First-principles data

When Al substituting for Ga in Y2Ir3Ga (space group R-3m) (1 in 4) is calculated with r2SCAN meta-GGA, the ΔE_sub is -0.5 eV. When Hf substituting for Ti in MgTiCu4In2 (space group P4/mmm) (1 in 4) is calculated with DFT (PBEsol), the ΔE_sub is -0.1 eV. We ran AM05 on Bi substituting for Pd in Pd₂B (space group Pnnm) (1 in 16) (remark: doubtful: it includes the strain energy of another functional's geometry) and found that its ΔE_sub is 2.7 eV. We ran DFT (PBEsol) on Si substituting for Pd in kotulskite (palladium monotelluride) (space group P6₃/mmc) (1 in 16) and found that its ΔE_sub is 1.3 eV. We ran DFT-LDA on Sn substituting for Sb in InGa3P3Sb (space group Pmm2) (1 in 4) (remark: doubtful: it includes the strain energy of another functional's geometry) and found that its ΔE_sub is 0.3 eV. When Au substituting for Mn in orthorhombic MnAl₆ (1 in 4) is calculated with SevenNet-0 (machine-learned potential), the ΔE_sub is 0.4 eV. When Hg substituting for Cd (site 1 of 3) in Cd₆ZnS₇ (space group F222) (1 in 12) is calculated with HSE06 hybrid DFT, the ΔE_sub is 1.1 eV. When Pb substituting for Sn in Zn₂SnGeAs₄ (space group I4̄) (1 in 5) is calculated with r2SCAN+rVV10, the ΔE_sub is 0.7 eV. When Cd substituting for Ga in Hf₆RuGa₂ (space group P6̄2m) (1 in 6) is calculated with r2SCAN+SOC (remark: doubtful), the ΔE_sub is 1.6 eV. When Bi substituting for Sb in YbCuSb (space group Cmc2₁) (1 in 8) is calculated with HSE06 hybrid DFT (remark: doubtful: it includes the strain energy of another functional's geometry), the ΔE_sub is 0.5 eV. When Sr substituting for Ca (8-fold site) in Ca₄MgAg₅ (space group P4/mmm) (1 in 16) is calculated with PET-OMat-S (machine-learned potential), the ΔE_sub is 0.2 eV. We ran HSE06 hybrid DFT on In substituting for Ti in ZrTi₂Te₆ (space group P3̄1m) (1 in 6) (remark: doubtful: it includes the strain energy of another functional's geometry) and found that its ΔE_sub is 2.3 eV. When Cl substituting for S (next to 1 Ag, 2 Y and 1 Zr) in YAgZrS₄ (space group Imma) (1 in 16) is calculated with DFT (PBEsol), the ΔE_sub is -0.4 eV. We ran optB86b-vdW on W substituting for vanadium in VCrB₂ (space group Amm2) (1 in 7) (remark: doubtful: it includes the strain energy of another functional's geometry) and found that its ΔE_sub is 1.1 eV. When Au substituting for Cd in BeCdSi2As4 (space group I-4) (1 in 4) is calculated with DFT (PBEsol), the ΔE_sub is 0.6 eV. When Mo substituting for In (site 1 of 3) in In₇Te₁₀ (space group R32) (1 in 14) is calculated with r2SCAN+rVV10 (remark: doubtful: a missing or small moment may come from starting with too little spin, or none), the ΔE_sub is 3.4 eV. We ran OFR2 on Cd substituting for Zn (next to 8 Sc and 6 Zn) in Sc₅FeZn₄ (space group P4/mmm) (1 in 16) (remark: doubtful: it includes the strain energy of another functional's geometry) and found that its ΔE_sub is 0.3 eV. When Ga substituting for Hg in CsLiHgSe₂ (space group Cmme) (1 in 6) is calculated with HSE06 hybrid DFT (remark: doubtful: it includes the strain energy of another functional's geometry), the ΔE_sub is 0.8 eV. We ran r2SCAN+rVV10 on Ru substituting for Ti in half-Heusler TiPtGe (space group F-43m) (1 in 8) and found that its ΔE_sub is 4.3 eV. When Zr substituting for Nb (site 2 of 2) in Ta₃Nb₂Mo₂P₇ (space group P3m1) (1 in 6) is calculated with r2SCAN+SOC (remark: doubtful: it includes the strain energy of another functional's geometry), the ΔE_sub is -0.3 eV. When Nb substituting for Se in Li₄SeO₅ (space group C2/c) (1 in 4) is calculated with r2SCAN meta-GGA, the ΔE_sub is -5.7 eV. When V substituting for Mo in a sheet of MoTe2 (1 in 12) is calculated with DFT (PBEsol) (remark: doubtful), the ΔE_sub is 0.2 eV. We ran r2SCAN+rVV10 on Fe substituting for Ir in Sr₂CaIr (space group Pnma) (1 in 8) and found that its ΔE_sub is 2.4 eV. When S substituting for Se (site 4 of 7) in NbW₃Se₇Te (space group P3m1) (1 in 21) is calculated with rVV10, the ΔE_sub is -0.7 eV.